Calculated properties

Sr2Cu3Ge (Fmmm) | DFT-r2SCAN | calculated Eg: 0.00 eV
TiRhBiO₆ (P312) | DFT-r2SCAN | calculated Eg: 0.00 eV
Tm2NiAs2 (P63/mmc) | DFT-HSE06 (remark: 4f levels left out) | calculated Eg: 0.00 eV
hexagonal Laves phase Os₂Ce | DFT-HSE06 | calculated Eg: 0.00 eV; vs measured: band gap = 0 eV (C14 (MgZn2 type), a metal, no gap)
SrN₂Br₂ (C2/m) | DFT-HSE06 | calculated Eg: 6.34 eV
IrGaAcO₆ (P312) | DFT-HSE06 | calculated Eg: 1.75 eV
Ga₃In₄ZnSr₂ (P4̄m2) | DFT-r2SCAN | calculated Eg: 0.00 eV
Zn2TiWO6 (R3) | DFT-HSE06 | calculated Eg: 0.95 eV
VCsCl₁₄ (C2) | r2SCAN+rVV10 | calculated Eg: 0.62 eV
ZrO₆S (Pnma) | DFT-HSE06 | calculated Eg: 4.17 eV
Al₄GaSb₅ (Imm2) | DFT-HSE06 | calculated Eg: 1.60 eV; vs measured: Al0.8Ga0.2Sb (alloy, F-43m): band gap = 1.49 eV (300 K, cast ingot, p-type 8.6e17 to 2.8e18 cm-3, optical)
BeKP (C2/m) | DFT-r2SCAN | calculated Eg: 2.35 eV
KCN₇ (P2₁/c) | DFT-HSE06 | calculated Eg: 4.62 eV
Ca2Cu7Al12 (P-3) | DFT-r2SCAN | calculated Eg: 0.00 eV
Pd₄Y₃Ca (P4/mmm) | DFT-r2SCAN | calculated Eg: 0.00 eV
Zn₆PtSr (P4/mmm) | DFT-r2SCAN | calculated Eg: 0.00 eV
BiSr₂LiO (P4/mmm) | DFT-HSE06 | calculated Eg: 0.48 eV
Au₃CsSi (C2/m) | DFT-r2SCAN | calculated Eg: 0.00 eV
PdPtGe (P63mc) | DFT-HSE06 | calculated Eg: 0.00 eV
Pr₂O₂S (P3̄m1) | GW (G0W0@r2SCAN) (remark: 4f levels left out) | calculated Eg: 4.63 eV
Ra2NbVO6 (I4/mmm) | DFT-HSE06 | calculated Eg: 1.87 eV
YCa₃As₃ (P2₁3) | DFT-HSE06 | calculated Eg: 1.65 eV
CdBaCs₂Cl₆ (Fm3̄m) | DFT-HSE06 | calculated Eg: 5.78 eV
PaCrTe₄ (C2/m) | DFT-HSE06 | calculated Eg: 1.36 eV
AlBaSiF (P4/nmm) | DFT-HSE06 | calculated Eg: 0.00 eV
Na3Ca2AuO6 (C2/m) | DFT-HSE06 | calculated Eg: 3.28 eV
GaTiSc₂C (P4/mmm) | DFT-r2SCAN | calculated Eg: 0.00 eV
Rh₂TaScSb₂ (Pmn2₁) | DFT-HSE06 | calculated Eg: 1.20 eV
SnSrOTe (Pnma) | DFT-HSE06 | calculated Eg: 1.55 eV
CaTe2O5 (Pbcn) | DFT-HSE06 | calculated Eg: 3.90 eV
Ti₂Zn₃O₇ (Cmc2₁) | GW (G0W0@r2SCAN) | calculated Eg: 4.51 eV
InPt₄Sc₅ (P4/mmm) | DFT-r2SCAN | calculated Eg: 0.00 eV